Simulation summary

- Cs2NaI7 in I4/mmm: r²SCAN+rVV10 volumetric mass density 4.08 g cm⁻³, cohesive energy per atom 2.17 eV atom⁻¹
- ScZr2Si3 in P21/m: DFT (PBE) volume per atom 18 Å^3/atom
- Na3VO4 in P63mc, hexagonal: DFT (r2SCAN) formation enthalpy -2.3 eV atom⁻¹; vs experiment: Na3VO4 (phase not stated): formation enthalpy -1756 kJ/mol (hexagonal)
- NaScP2Se6 in P-31c: G0W0 from r²SCAN, before the exciton theoretical Eg (G0W0, no excitonic correction) 3.59 eV
- Ti4MnBeSi2 in I4/mcm, tetragonal: DFT (r2SCAN) volumetric mass density 4.57 g cm⁻³, formation energy with respect to competing phases 53 meV/atom, cohesive energy per atom 4.94 eV atom⁻¹, electronic density of states at the Fermi level N(EF) 0.42 per eV per atom
- NaCuFe2Se3S in P1: DFT (r2SCAN) theoretical energy gap 0.7 eV
- SrCa2PbO in Pmma, orthorhombic: DFT (r2SCAN) bulk modulus K 54 GPa
- orthorhombic perovskite YCoO3: DFT (PBE) volumetric mass density 6.21 g cm⁻³, formation energy with respect to competing phases 25 meV/atom, cohesive energy per atom 6.00 eV atom⁻¹
- Ba2YF7 in P-1, triclinic: DFT (r2SCAN) theoretical energy gap 7.6 eV
- SrCd2P2 in P-3m1: DFT (r2SCAN) volume per atom 24 Å^3/atom
- Rb2TaIBr6 in Fd-3m, cubic: DFT (r2SCAN) formation enthalpy -1.3 eV atom⁻¹
- Cs2CrCl4 in Cmce, orthorhombic: r²SCAN+U+rVV10 theoretical direct band gap 1.59 eV